We ran ωB97X-D3(BJ) on the gas-phase addition of NH3 to CrO2Cl2 to form CrO(NH2)(OH)Cl2 (remark: a species has a lower, rearranged form) and found that its Hirshfeld atomic charge q(Cr) in the product is 0.69 e. When the gas-phase addition of H2O to CrO2Cl2 to form CrO(OH)2Cl2 is calculated with ωB97X-D3(BJ), the Hirshfeld atomic charge q(Cr) in the product is 0.72 e.